First-principles data

flake-C10 adsorbed on Mo(110), flake-C10: two fused rings of six bare carbon atoms by RPBE//rev-vdW-DF2 (remark: the same calculation in rev-vdW-DF2 missed its lab check) -> E_f (vs. CH4(g), H2(g)) 15.94 eV
F at an interstitial site in a-InGaZnO4, fluoride when the charge is -1, F bridging Zn, In and In at 2.11, 2.25 and 2.26 Å respectively, Fermi level at the CB minimum, chemical potential set by ½F2 by DD-PBE0 (remark: a learned potential made the glass; not checked against measurements; one site in one model) -> energy required to form the defect in charge state -1 -3.37 eV
adsorbed CH2C(O)CHCCHC on Ru(0001) by r2SCAN+rVV10//rev-vdW-DF2 (remark: the same calculation in rev-vdW-DF2 missed its lab check) -> E_form (ref. CH4(g), H2O(g), H2(g)) 5.75 eV
RhO(acac)* on Rh(211), acac: acetylacetonate by RPBE//rev-vdW-DF2 (remark: the same calculation in rev-vdW-DF2 missed its lab check) -> reaction energy to form it from solid rhodium and gaseous CH4, H2O and H2 6.80 eV